Simulation summary

tantalum mononitride (space group P-62m, hexagonal), Ti on the Ta site, lowest-energy inequivalent site, rich limits bounded by the elemental phases or spontaneous vacancy formation, competing compounds not considered by RPBE on r2SCAN geometries (remark: not checked against measurements; may not be converged with the cell's size) => solution energy (Ta-rich, Ti from bulk Ti) -1.37 eV, solution energy (N-rich, Ti from bulk Ti) -3.34 eV
GeSe2 in the amorphous state, one HCl molecule, lowest-energy site in one cell, centered 3.39 Å from the nearest atom of the pristine glass, shortest contact H–Se 2.34 Å by r2SCAN on r2SCAN+rVV10 geometries (remark: not checked against measurements; a learned potential made the glass) => solution energy (from the free gas, negative if bound) -0.21 eV
zirconium boride (space group P6/mmm, hexagonal), V_Zr–C complex, C (3 B neighbours), off-lattice host B, energy incl. vacancy formation, C delivered from CH4 with H2 released, μ_Zr = pure Zr by DFT-r2SCAN (remark: not checked against measurements) => solution energy (without zero-point energy) 10.00 eV, solution energy (with zero-point energy) 9.44 eV
dinickel silicide (space group Pnma, orthorhombic), Ru on the Si site, rich limits from the elemental reference phases or the onset of spontaneous vacancy formation, neglecting secondary compound phases by PBEsol on r2SCAN geometries (remark: not checked against measurements) => solution energy (Ni-rich, Ru from bulk Ru) 1.42 eV, solution energy (Si-rich, Ru from bulk Ru) 3.29 eV
Ti2AlC (titanium aluminum carbide) (space group P63/mmc, hexagonal), Ni on the Ti site by PBEsol on r2SCAN geometries (remark: not checked against measurements) => solution energy (against bulk Ni and bulk Ti) 2.46 eV
intermetallic RuTi (space group Pm-3m, cubic), V_Ti–C complex, 4 Ru and 1 Ti around C, counting the energy to form the vacancy, diamond as the C source, removed Ti placed in a pure Ti reservoir by PBEsol on rescaled r2SCAN geometries (remark: not checked against measurements) => solution energy (without zero-point energy) 4.64 eV
HfO2 in the amorphous state, one triplet O2 molecule, lowest-energy site in one cell, centered 1.62 Å from the nearest atom of the pristine glass, shortest contact O–Hf 2.27 Å by PBE0-D3(BJ) on r2SCAN+rVV10 geometries (remark: not checked against measurements; a learned potential made the glass; bonds of the glass change; the search can miss sites where the gas takes an electron or reacts) => solution energy (from the free gas, negative if bound) 1.95 eV
an extra In atom in amorphous SiOₓ with x = 1.75, charge +1, Fermi level at mid-gap, mean over cells' lowest sites by r2SCAN+rVV10 on r2SCAN geometries (remark: not checked against measurements; the glass is a bond-switching model) => solution energy (against bulk In) 1.03 eV, solution energy (against a free In atom) -1.62 eV
Co interstitial in a-MgAl2O4, q = +2, midgap Fermi level, mean over the most stable site in each supercell by DFT-r2SCAN (remark: not checked against measurements; a learned potential made the glass) => solution energy (against bulk Co) 1.87 eV, solution energy (against a free Co atom) -2.76 eV
tantalum monocarbide (space group Fm-3m, cubic), Sn on the C site, rich limits from the elemental reference phases or the onset of spontaneous vacancy formation, neglecting secondary compound phases by PBEsol on r2SCAN geometries (remark: not checked against measurements) => solution energy (Ta-rich, Sn from bulk Sn) 7.92 eV, solution energy (C-rich, Sn from bulk Sn) 8.35 eV
titanium disilicide (space group Cmcm, orthorhombic), Ga in an interstitial position by RPBE on r2SCAN geometries (remark: not checked against measurements; it pushes an atom of Si off its site) => solution energy (against bulk Ga) 4.13 eV
an extra Ni atom in amorphous HfSiO4, charge -1, Fermi level at mid-gap, mean over cells' lowest sites by r2SCAN+rVV10 on r2SCAN geometries (remark: not checked against measurements; a learned potential made the glass) => solution energy (against bulk Ni) 3.52 eV, solution energy (against a free Ni atom) -1.33 eV
an extra Ir atom in amorphous La2Si2O7, charge +1, Fermi level at mid-gap, mean over cells' lowest sites by DFT-r2SCAN (remark: not checked against measurements; a learned potential made the glass) => solution energy (against bulk Ir) 2.97 eV, solution energy (against a free Ir atom) -4.13 eV
Ta4N3 (tantalum nitride) (space group I4/mmm, tetragonal), Be in an interstitial position, ordered-vacancy NaCl-type structure by PBEsol on r2SCAN geometries (remark: not checked against measurements) => solution energy (against bulk Be) 1.34 eV
an extra Ga atom in amorphous Ta50C25N25, relaxed from the largest voids, mean over sites by RPBE on r2SCAN geometries (remark: not checked against measurements; a learned potential made the glass; the glass settled further at some sites) => solution energy (against bulk Ga) 0.92 eV
hafnium diboride (space group P6/mmm, hexagonal), Ag on the B site by optB86b-vdW on r2SCAN geometries (remark: not checked against measurements; may not be converged with the cell's size) => solution energy (against bulk Ag and bulk B) 5.88 eV